formula & space group & case & functional & remark & calculated energy band gap [eV] & measured \\
\hline
YInMn2O7 & Imma & - & evGW0@r2SCAN & - & 3.19 & - \\
tetragonal PbNbNO$_2$ & P4/mmm & 12 GPa & r2SCAN & - & 0.15 & - \\
cubic InP & Pm$\bar{3}$m & - & HSE12s & - & 0.00 & InP (phase not stated): band gap 1.35 eV (p-type layer) \\
CoNi5O8 & F-43m & +2% biaxial strain in the (111) plane & HLE17 & - & 0.00 & - \\
tetragonal Cd$_2$InVAs$_4$ & I$\bar{4}$ & +1.5% biaxial strain parallel to (001), zero out-of-plane strain & HSE06 & doubtful: the k-points may have missed a band edge, or a crossing of bands & 0.56 & - \\
monoclinic C$_6$H$_{14}$N$_4$O$_6$ & P2$_1$/c & (100) plane strained biaxially by +1.5% & LDA & - & 2.98 & - \\
tetragonal MgCd$_2$HgS$_4$ & I$\bar{4}$2m & +0.8% strain applied along the [100] axis & revTPSS & - & 1.31 & - \\
orthorhombic Li$_2$MgCl$_4$ & Cmmm & - & HSE06 & - & 7.32 & - \\
hexagonal Zr$_4$HfSiN$_2$ & P$\bar{6}$m2 & +2.4% biaxial strain parallel to (0001), zero out-of-plane strain & HSE12s & - & 0.00 & - \\
tetragonal TaRhCoHg & I$\bar{4}$m2 & - & HSE06 & - & 0.00 & - \\
triclinic C$_5$H$_4$N$_2$O$_3$Se$_2$ & P$\bar{1}$ & 2 GPa & r2SCAN+D3(BJ) & - & 2.07 & - \\
monoclinic AlSbSe & P2$_1$/m & - & HSE06+D3 & - & 1.89 & - \\
rhombohedral MoCo$_3$Si$_4$ & R3 & (10$\bar{1}$0) plane strained biaxially by -1.5% & r2SCAN & - & 0.00 & - \\
rhombohedral NaCrSe$_2$ & R$\bar{3}$m & - & WC & - & 0.79 & - \\
monoclinic In$_2$Ga$_2$SSe$_3$ & Pm & -3.6% biaxial strain parallel to (001), zero out-of-plane strain & r2SCAN+D3(BJ) & - & 1.60 & - \\
rhombohedral Hf$_3$TiO$_8$ & R$\bar{3}$m & 8 GPa & TM & - & 2.14 & - \\